Computed values

We ran r2SCAN on Ga7P2As2Sb3 in R3m (on the lattice of In7P2As2Sb3) (remark: without LO-TO splitting) and found that its top zone-centre optical mode is 273 cm-1.
We ran PBEsol on AgIn₄AlSe₈ in #111 (remark: without LO-TO splitting) and found that its top zone-centre optical mode is 355 cm-1.
We ran PBEsol on Lu2BiSbO6 in R3 (+0.5% biaxial strain in the (0001) plane) (remark: without LO-TO splitting) and found that its top zone-centre optical mode is 642 cm-1.
When K6O2S in P-31m (at 3 GPa) is calculated with PBEsol (remark: without LO-TO splitting), the top zone-centre optical mode is 339 cm-1.
We ran r2SCAN on InGa₃N₂As₂ in #160 (remark: without LO-TO splitting) and found that its top zone-centre optical mode is 573 cm-1.
We ran r2SCAN on Pt4AlGa3Ge4 in P-43m (-2% uniaxial strain along [001]) (remark: without LO-TO splitting) and found that its top zone-centre optical mode is 284 cm-1.
When Ni2Se in Cmcm is calculated with r2SCAN+rVV10 (remark: without LO-TO splitting), the top zone-centre optical mode is 305 cm-1.
When B2 MnRh is calculated with optPBE-vdW (remark: without LO-TO splitting), the top zone-centre optical mode is 216 cm-1.
When 2H-ScCuO₂ (uniaxial strain ε = +2% along [0001]) is calculated with r2SCAN (remark: without LO-TO splitting), the top zone-centre optical mode is 714 cm-1.
When Pb₂GeSiSe₈ in #12 is calculated with r2SCAN (remark: without LO-TO splitting), the top zone-centre optical mode is 341 cm-1.
We ran PBEsol on MnNiCu₂ in #119 (remark: without LO-TO splitting) and found that its top zone-centre optical mode is 272 cm-1.
When CdHgZn₃Se₅ in #160 is calculated with PBEsol (remark: without LO-TO splitting), the top zone-centre optical mode is 232 cm-1.
When TiCoSi in P4/nmm (at 5 GPa) is calculated with r2SCAN (remark: without LO-TO splitting), the top zone-centre optical mode is 447 cm-1.
When MgBeZnSe₃ in #156 (applied [11̄00]–[0001] shear of +2.4%) is calculated with PBEsol (remark: without LO-TO splitting), the top zone-centre optical mode is 516 cm-1.
We ran PBEsol on AgSnSb in #216 (remark: without LO-TO splitting) and found that its top zone-centre optical mode is 112 cm-1.
When In₄GeSb₂S in #121 is calculated with PBEsol (remark: without LO-TO splitting), the top zone-centre optical mode is 213 cm-1.
We ran GFN1-xTB (tight binding) on Ti₂Se₃ in #167 ((0001) biaxial strain, ε = -0.5%) (remark: without LO-TO splitting) and found that its top zone-centre optical mode is 262 cm-1.
When cadmium orthosilicate in #122 is calculated with r2SCAN (remark: without LO-TO splitting), the top zone-centre optical mode is 916 cm-1.
We ran MACE-MPA-0 (machine-learned potential) on V6CO2 in P-31m (remark: without LO-TO splitting) and found that its top zone-centre optical mode is 489 cm-1.
When Cd₃ZnS₂Se₂ in #160 is calculated with PET-OMat-S (machine-learned potential) (remark: without LO-TO splitting), the top zone-centre optical mode is 296 cm-1.
When TiSiO4 in Cmmm is calculated with rigid-ion Morse (force field) (remark: without LO-TO splitting), the top zone-centre optical mode is 953 cm-1.
When RbLiWO4 in I-4 (-1.2% uniaxial strain along [001]) is calculated with PET-OMAD-S (machine-learned potential) (remark: without LO-TO splitting), the top zone-centre optical mode is 939 cm-1.
We ran PET-MAD-S 1.6 (machine-learned potential) on AgZn2InO4 in I-42m (-1% uniaxial strain along [110]) (remark: without LO-TO splitting) and found that its top zone-centre optical mode is 581 cm-1.
When Ta₃Pd₂ in #139 ((001) plane strained biaxially by +2%, remaining dimensions unchanged) is calculated with HSE06 (remark: without LO-TO splitting), the top zone-centre optical mode is 179 cm-1.